We ran PBEsol+D3(BJ) on a (100)-oriented surface of monoclinic ZnSr2PAs in No. 11 (14.1 Å thick layer) and found that its ionisation energy is 2.54 eV.
When the point defect Pb_{Mg} in tetragonal Ru2MgGe2 in No. 139 (substitution level 1/5) is calculated with HSE, the D(E) averaged from about 0.4 eV below to about 0.4 eV above E_F is 0.257 states/eV per atom.
When CaLa4Se5 in I4/m is calculated with r²SCAN, the D(E) averaged from about 0.4 eV below to about 0.4 eV above E_F is 0.509 states/eV per atom.
When a (100)-oriented surface of tetragonal CoRuScP2 in No. 119 (3.8 Å thick layer) is calculated with PBEsol+DMFT, the maximum long-time d-shell magnetic moment in the paramagnetic phase is 0.157 μ_B, the maximum short-time (τ = 0) d-shell moment is 1.470 μ_B and the effective mass enhancement is 1.187.
When the neutral point defect Br_{i} in hexagonal KAs4O6Br in No. 191 (36-atom supercell, referenced to the pure elements) is calculated with GGA-PBEsol, the E_f is 1.43 eV.
We ran DFT-LDA on Zr2SnTiTe8 in C2/m (remark: doubtful: it includes the strain energy of another functional's geometry) and found that its ΔH_f is -0.59 eV/atom.
When a (100)-oriented surface of orthorhombic ordered Rb0.5Li0.5Cl in No. 63 (6.1 Å thick layer) is calculated with GGA-PBEsol, the E_surf is 0.27 J/m².
When the neutral point defect V_{Au} (site 4 of 7) in orthorhombic BiIn3Au12 in No. 38 (32-atom supercell, referenced to the pure elements) is calculated with GGA-PBEsol, the E_f is 0.34 eV.
We ran GGA-PBEsol on tetragonal Pb2AlZr5 in No. 140 (remark: without LO-TO splitting) and found that its highest optical phonon frequency at Γ is 351 cm⁻¹.
When a (100)-oriented surface of monoclinic ordered Sn0.25Ge0.75 in No. 5 (10.4-Å-thick slab passivated with hydrogen) is calculated with r²SCAN, the conduction band minimum below the vacuum level is 3.67 eV.
When a (110)-oriented surface of monoclinic Zn2Y3Si4 in No. 12 (11.3 Å thick layer) is calculated with vdW-DF2 (remark: doubtful: it includes the strain energy of another functional's geometry), the E_surf is 0.86 J/m².
We ran r²SCAN on vanadium incorporated on the hafnium sublattice in hexagonal Hf2S in No. 194 (substitution level 1/16) and found that its D(E) averaged from about 0.4 eV below to about 0.4 eV above E_F is 0.407 states/eV per atom, its spin polarisation of the electronic states near the Fermi level is 15.33 %, its net spin magnetization integrated over the cell is 2.155 μ_B and its max. atomic spin moment m_s is 2.077 μ_B.
When chalcopyrite SnMgSb2 is calculated with GGA-PBEsol, the softest optical mode frequency at q = 0 (negative if unstable) is 36.33 cm⁻¹.
We ran SevenNet-l3i5 (machine-learned potential) on the neutral point defect V_{C} in rhombohedral Zr3CN in No. 160 (35-atom supercell, referenced to the pure elements) and found that its E_f is 1.77 eV.
When a (110)-oriented surface of tetragonal AlPt5 in No. 123 (3.9 Å thick layer) is calculated with MEAM (force field), the E_surf is 2.07 J/m².
We ran optB88-vdW on the neutral point defect V_{In} (12-fold site) in tetragonal In7Ir2Ca in No. 139 (cell size N_atoms = 30) and found that its D(E) averaged from about 0.4 eV below to about 0.4 eV above E_F is 0.540 states/eV per atom.